[r2SCAN-D4/SMD//B3LYP-D4] neutral Ge–Sn bond hydrolysis in GeF3–SnH3 (GeSn cluster model) in water, alt. to lowest path found, associative mechanism, pure H₂O, 3 additional explicit H₂O (remark: this method missed its lab check): effective activation Gibbs energy at 25 °C (maximum rise above the lowest preceding minimum, reactants included) = 149.6 kJ mol⁻¹
[CCSD(T)//ωB97X-D3(BJ)] reaction SnCl2(OH)(g) + e⁻ → SnCl2(g) + OH⁻(g) (remark: not checked against measurements): thermochemical threshold at 0 K = 0.06 eV